Calculated properties

RPBE run on 2-atom Al cluster on the bare RuAl(110) surface, lowest form found, unreacted with the surface (remark: the same calculation in r2SCAN+rVV10 missed its lab check) finished: −E_form per atom of the adsorbed cluster, relative to isolated adatoms (positive = stable) = 0.03 eV, detachment energy of one atom to an isolated adatom = 0.05 eV, energy per atom relative to the bulk metal = -0.64 eV, mean adsorption energy per atom relative to free atoms (positive = exothermic) = 3.80 eV
rev-vdW-DF2 run on clean Rh(111), ordered monolayer of the phosphonic acid C12H27O3P (R-PO(OH)2 → RPO3* + H2, R = dodecyl), 4.02 molecules per nm², 1 per cell (remark: this kind of calculation missed its lab check; such tilts were far too large) finished: chain tilt angle from the surface normal = 45 °
HISS run on HZO (HfZrO4) [#7], missing Hf atom (v_Hf), net spin 0 μB at charge 0 and 1 μB at charge -1 (remark: the same atoms are lower as another defect; this method missed its lab check) finished: transition level ε(0/1-) measured from the VBM = 2.09 eV, transition level ε(0/1-) measured down from the CBM = 4.41 eV
DFT (r2SCAN) run on an extra C atom in amorphous Mo2C, mean over cells, without zero-point energy (remark: not checked against measurements; a most stable site has a host atom moved to another place, and a lower one may have been missed; a learned potential made the glass) finished: lowest-energy-site solution energy per atom vs. diamond = -0.32 eV
hybrid DFT (HSE06) run on zircon-type hafnium silicate, Nb at the Si position (Nb_Si) finished: d_min(Nb–O), q = +1 = 1.80 angstrom, Nb displacement from the ideal lattice site, charge state +1 = 0.00 angstrom, d_min(Nb–O), q = 0 = 1.86 angstrom, Nb displacement from the ideal lattice site, charge state 0 = 0.00 angstrom, d_min(Nb–O), q = -1 = 1.92 angstrom, Nb displacement from the ideal lattice site, charge state -1 = 0.00 angstrom
hybrid DFT (HSE06) run on Al substituting for the C atom at a dangling-bond site (three Si back bonds) near the interface between SiO2 and the polar faces of 4H-SiC, 0.9 Å into the 4H-SiC from interface 2, the C face, (000-1), of 4H-SiC against SiO2 (remark: one site in one model; its depth differs with its charge) finished: total spin moment in charge state +1 = 1 Bohr magnetons, shortest bond length of the Al atom, to O, charge state +1 = 2.048 angstrom, net atomic charge on the Al atom from IAO population analysis, charge state +1 = 0.49 e, largest Hirshfeld-projected spin on any one atom, an Si atom, charge state +1 = 0.35 Bohr magnetons
optB88-vdW//rev-vdW-DF2 run on reaction Al(CH3)2Cl* → Al(CH3)Cl* + CH3* on Al-terminated γ-TiAl(110) precovered with 17.5 F per nm², 1.37 nm² cell (remark: the same calculation in rev-vdW-DF2 missed its lab check on clean surfaces' barriers; the layer has a lower arrangement that the search missed; the barrier may be too high, as the path starts above the reactants' lowest state; the surface itself rearranges; the search may have missed a lower arrangement of the layer; may include a further rebuilding of the surface; DFT didn't follow the whole path; it binds differently on the clean surface) finished: transition-state destabilisation relative to the clean surface, both energies referenced to the gas (positive = less stable) = 0.92 eV
RPBE//rev-vdW-DF2 run on the reaction CoH(PF3)3* → Co(PF3)3* + H* on Co/Si-terminated CoSi2(110) finished: barrier height from the adsorbed reactant to the transition state = 0.29 eV
r2SCAN on r2SCAN+rVV10 geometries run on clean Cu(111), surface Cu atom (bonded to 9 Cu, and to Cl of the adsorbate; level with the adsorbate-free surface's top heavy atom; one of 2 alike) beside intact adsorbed CCl4, coverage 1.14 per nm² (remark: at best metastable, as a reacted form is lower) finished: ground-state q_Bader(Cu) = 0.05 e, Q_Bader of Cu (final state, incl. core-hole charge) = 0.54 e
ωB97M-V//r2SCAN+rVV10 run on In0.25Ga0.75N(0001) surface with hydrogen adatoms, reaction Mg(C5H5)2(g) + H* → MgC5H5* + C5H6(g) (exchange with a surface group; the molecule's C atom bonds to the surface group's H atom, and the rest of the molecule stays on the surface) at a surface Ga atom, H on three top atoms in four, 1.11 nm² cell (remark: not checked against measurements; one random arrangement of the alloy) finished: reverse activation energy, taken as the largest rise from a minimum to a saddle point = 0.86 eV
HISS run on 4H-silicon carbide, S at the C position neighboring a missing Si atom (S_C–v_Si), on the hexagonal site of C and the quasi-cubic site of Si, net spin 1 μB at charge -1 and 0 μB at charge -2 (remark: such values missed their lab check) finished: vertical emission energy for radiative electron capture at charge state -1 = 0.57 eV, vertical excitation energy from the defect level to the CBM, initial charge state -2 = 1.51 eV, E_em for hole capture at q = -2 (vertical, if radiative) = 2.17 eV, vertical valence-band-to-defect transition energy, initial charge -1 = 3.11 eV
r2SCAN ΔSCF run on amorphous 4:1:1 indium-gallium-zinc oxide, nearest metal to an H on metal at an O vacancy holding one H (charge -1; with two electrons trapped on metals) (remark: not checked against measurements; a learned potential made the glass; most sites may ionize in a larger cell; some sites aren't minima in HSE06; most sites are probably less stable than at charge +1) finished: Ga 2p ΔBE spread (1σ over the 4 selected sites that are Ga) = 0.09 eV
DFT (r2SCAN) run on Ta on Cu's site in amorphous Cu50Zr50, mean over sites (remark: not checked against measurements; a learned potential made the glass) finished: ΔE_sub, reference: bulk Ta, bulk Cu = 1.28 eV
r2SCAN on PBEsol geometries run on ruthenium (Ru) [#194], random substitution of ruthenium by zirconium, 6.2 per 100 lattice sites finished: density of states at the Fermi level = 0.80 states/(eV atom)
DD-RSH-CAM run on InAl3As4 [#215], Ba at the Al position (Ba_Al), an ordered alloy (remark: this method missed its lab check) finished: lowest charge state that is stable = -1 e
r2SCAN with semicore states run on amorphous 1:4:1 indium-gallium-zinc oxide, O atom (bonded to 2 In, 1 Ga and 1 Zn at 1.94 to 2.17 Å), defect-free, quenched sample 4 (remark: such values missed their lab check; a learned potential made the glass) finished: ¹⁷O quadrupole coupling constant (C_Q) = -2.97 MHz